When orthorhombic sodium magnesium indium selenide NaMg2InSe4 (space group Ama2) is calculated with PET-MAD-S 1.6+D3(BJ) (machine-learned potential), the GH is 12.27 GPa, the Hill Young's modulus EH is 33.44 GPa, the ω_max(Γ) of the simulation cell is 324.7 cm-1, the energy relative to the I-42m ordering is 17.87 meV per atom, the νH is 0.363 and the longitudinal sound velocity vl (polycrystalline) is 3.892 km s⁻¹. We ran DFT (PBEsol) on Na5InF8 (space group R-3m) and found that its GH is 12.05 GPa, its Hill Young's modulus EH is 32.60 GPa, its elastic constant C11 is 54.00 GPa, its elastic constant C12 is 31.98 GPa and its elastic constant C13 is 23.72 GPa.